Computed values

## wurtzite AlN in P63mc, Os on Al's site, charge -1, spin 1, about C3v symmetry, nucleus: N with 4 Al at 1.86 to 1.90 Å, 4.79 Å from the atom with the most spin, mean of 6 alike
r2SCAN on HSE06 geometries results
quadrupole coupling eQVzz/h of ¹⁴N: -0.41 MHz
net spin on the atom (in its Voronoi cell): 0.007 electrons

## bare RuAl(110), ordered monolayer of the phosphonic acid C11H23O3P (R-PO(OH)2 → RPO3H* + ½ H2, R = undec-10-enyl)
r2SCAN+rVV10 on rev-vdW-DF2 geometries results
remark: not checked against measurements; r2SCAN+rVV10's magnetism here may be an artefact; a small difference, which magnifies errors
reaction energy per added molecule (on going from 3.19 to 3.99 per nm², negative if favourable): -2.7 eV

## the reaction CH3CH(CH2)CH3* → CH3C(CH2)CH3* + H* on Al/Cu-terminated η2-CuAl(001) (axes b < c < a)
RPBE//rev-vdW-DF2 results
remark: the barrier may be too low, as DFT didn't follow the whole path
activation barrier from the adsorbed reactant: 1.05 eV

## initially bare Mo(100), then modified (added S: 7.6 per nm²), recoil ejection of Mo from the surface, kick along the outward normal to the Mo atom, which has 9 Mo-Mo and 4 Mo-S bonds to the surface and lies 1.25 Å below the highest atom, 0.79 nm² cell at 0 K, one trajectory after a recoil of 8.432 eV
r2SCAN molecular dynamics results
rise of the Mo (at 14.14 fs): 0.57 Å
rise of the Mo (at 26.44 fs): 1.01 Å
rise of the Mo (at 43.42 fs): 1.55 Å
rise of the Mo (at 62.4 fs): 2.08 Å
rise of the Mo (at 80.4 fs): 2.53 Å
rise of the Mo (at 105.36 fs): 3.04 Å

## Sc-doped InAs (F-43m, 5.6×10²⁰ cm⁻³, 3.12% of In sites substituted), neutral dopants in a periodic supercell, lattice constants fixed at the undoped r2SCAN+rVV10 values, without SOC
LAK on r2SCAN geometries results
remark: not checked against measurements
mean energy of the Sc d level in the conduction band (above the valence band edge): 2.21 eV
bottom of the Sc d level in the conduction band (above the valence band edge): 1.96 eV
top of the Sc d level in the conduction band (above the valence band edge): 3.02 eV
filling of the Sc d level in the conduction band: 0.0 %
share on Sc of the Sc d level in the conduction band: 49 %

## N on O's site near the interface of amorphous HfO2 on amorphous InGaZn4O7, 0.8 Å into the amorphous InGaZn4O7 from interface 2, at a site bonded to 1 Hf + 1 In + 2 Zn
HISS results
remark: one site in one model; includes a wider rearrangement of the stack; not converged with the cell's size; the same calculation in HSE06 missed its lab check
transition level above valence band of amorphous InGaZn4O7 (+5/+4): 1.53 eV

## added Co atom in a-As₂Se₃, charge state 0, averaged over the lowest-energy site in each cell
r2SCAN meta-GGA results
remark: not checked against measurements; a learned potential made the glass; the guest binds to a flaw of the glass in some cells
solution energy (against bulk Co): -0.25 eV
solution energy (against a free Co atom): -4.87 eV

## amorphous InGaZnO₄ generated with a cooling rate of 3 K/ps, O atom (bonded to 1 Ga and 3 Zn; 2.87 Å from the defect) at an O vacancy with one H 2.2 Å away (charge -1; as H on metal; the missing O was bonded to 1 In, 1 Ga and 2 Zn; the metals nearest to the vacant site are Ga at 1.7 Å, Zn at 1.8 Å, Zn at 2.3 Å, In at 2.4 Å and Zn at 2.9 Å)
HSE06 on r2SCAN geometries results
remark: such values missed their lab check; a learned potential made the glass; metals trap two of the electrons, and in HSE06 such forms are almost never as stable as charge +1
quadrupole coupling C_Q of ¹⁷O: 2.27 MHz